At the DFT-PBE level, a (101) film of NiFe (about 10 Å thick) shows a work function Φ of 4.96 eV.
According to DFT-PBE, the (11-20) face of millerite (NiS) (slab thickness = 14.1 Å) has a work function Φ of 5.14 eV.
At the DFT (LDA) level, a CoCu(11-20) slab (P-6m2, hexagonal) (slab thickness = 8.6 Å) shows a work function Φ of 4.63 eV.
At the DFT-PBE level, a PtSeTe(11-20) slab (P3m1, trigonal) (slab thickness = 5.9 Å) shows a work function Φ of 5.05 eV.
At the DFT-PBE level, a (001) film of MgMnGe (roughly 13 Å in thickness, outermost Mg sites occupied by Cd) shows a work function Φ of 3.70 eV.
At the DFT-PBEsol level, the (010) surface of Pt3NiSi4 (P21/m) (5.3 Å film) shows a work function Φ of 4.77 eV.
At the DFT-r2SCAN level, the (110) surface of ThGe2 (I41/amd) (7.1 Å film) shows a work function Φ of 3.83 eV.
At the DFT-r2SCAN level, an IrCu2Al3(010) slab (Cmmm, orthorhombic) (slab thickness = 6.3 Å) shows a work function Φ of 4.78 eV.
According to r2SCAN+D3(BJ), a Sb2InP3(11-20) slab (P-6m2, hexagonal) (slab thickness = 4.6 Å) has a work function Φ of 4.77 eV.
According to WC, a rutile VO2(001) slab (slab thickness = 6.8 Å) has a work function Φ of 4.37 eV. As measured, VO2 (P21/c) has a work function of 4.81 eV.
According to vdW-DF-C09, a BaMn2P2(101) slab (I4/mmm, tetragonal) (slab thickness = 10.8 Å) has a work function Φ of 3.70 eV.
At the DFT (LDA) level, a TiWC2(11-20) slab (R-3m, rhombohedral) (slab thickness = 4.5 Å) shows a work function Φ of 4.55 eV.
According to DFT-PBEsol, a Ti2HfCN2(010) slab (Imm2, orthorhombic) (slab thickness = 4.3 Å) has a work function Φ of 2.81 eV.
According to DFT-r2SCAN, the (010) surface of WP2 (Cmc21) (16.7 Å film) has a work function Φ of 4.96 eV.
According to DFT-PBEsol, the (111) surface of YB6 (Pm-3m) (7.0 Å film) has a work function Φ of 4.99 eV. In experiments on YB6 (Pm-3m), the work function is 2.2 eV (apparent (Richardson) work function, thermionic emission).
According to DFT-PBE, the (11-20) surface of δ-WN (P-6m2) (10.0 Å film) has a work function Φ of 4.52 eV. Experiment gives WN (phase not stated) a work function of 5 eV (capacitor top electrode material).